Simulation summary

Calculations on tetragonal Ni2PtTa [P4/mmm] with HSE12s yield a C13 of 220.0 GPa, a C33 of 296.2 GPa, a C44 of 146.6 GPa, a Poisson's ratio from the Hill-averaged bulk and shear moduli of 0.339, a polycrystalline longitudinal sound velocity of 4.949 km/s and a transverse sound velocity v_t of the polycrystalline aggregate of 2.441 km/s. Calculations on tetragonal ZnV2CrN [P4/mmm] with DFT-PBEsol yield a C13 of 145.6 GPa, a C33 of 419.0 GPa, a C44 of 80.39 GPa, a Poisson's ratio from the Hill-averaged bulk and shear moduli of 0.367, a polycrystalline longitudinal sound velocity of 6.854 km/s and a transverse sound velocity v_t of the polycrystalline aggregate of 3.143 km/s. Calculations on tetragonal Mg4CsSbAs2 [P4/mmm] with DFT (LDA) yield a C13 of 15.58 GPa, a C33 of 46.41 GPa, a C44 of 14.98 GPa, a Poisson's ratio from the Hill-averaged bulk and shear moduli of 0.235, a polycrystalline longitudinal sound velocity of 3.958 km/s and a transverse sound velocity v_t of the polycrystalline aggregate of 2.329 km/s. Calculations on Bi2InGaC2O2 [P3m1] with DFT-PBEsol yield a C13 of 86.95 GPa, a C33 of 231.5 GPa, a C44 of 46.17 GPa, a Poisson's ratio from the Hill-averaged bulk and shear moduli of 0.324, a polycrystalline longitudinal sound velocity of 4.742 km/s and a transverse sound velocity v_t of the polycrystalline aggregate of 2.421 km/s.